low-density a-InGaZnO4 model with ρ = 5.53 g·cm⁻³, O atom (bonded to 2 Ga and 1 Zn; 2.84 Å from the defect) at interstitial H (charge -1; as H on metal; nearest metals Ga at 1.7 Å, Ga at 2.0 Å, Zn at 2.9 Å, Ga at 2.9 Å and Ga at 3.4 Å)
functional: LAK on r2SCAN geometries
remark: such values missed their lab check; a learned potential made the glass; usually not the lowest form at this charge; includes a lasting rearrangement of the glass
¹⁷O quadrupolar coupling constant C_Q: 5.40 MHz